First-principles data

We ran r2SCAN+rVV10 on a surface O atom (bonded to 2 Si, and to Al of the adsorbate; 3.0 Å below the adsorbate-free surface's top heavy atom) beside the adsorbed product of the step O-H* + AlMe3 → O-AlMe2* + CH4 on dehydrated a-SiO2 (strained, exposed Si sites, 1.4 free OH nm⁻²) (adsorbate coverage of 0.69 per nm²) (remark: one small patch, and a learned potential made the glass; the surface is metastable, as it has a lower form; the product may have lower forms) and found that its shortest bond length O-Si is 1.70 Å, its longest bond length O-Si is 1.71 Å and its bond length O-Al (to the adsorbate) is 2.19 Å.